With DFT (LDA), we obtain for Co4B3 in C2/c an average of the 5 shortest interatomic distances from the Co site of 2.061 Å.